Cu 2p in SrCu2O3 in Cmmm (reference: copper, in space group 225) was studied in DFT (r2SCAN) (remark: Divalent Cu's line probably comes out about 2 eV too low, so even the shift's sign may be wrong), where its core-level binding energy referenced to the VBM equals 931.62 eV, its XPS chemical shift equals -1.08 eV and its final-state contribution to the CLS equals -0.91 eV.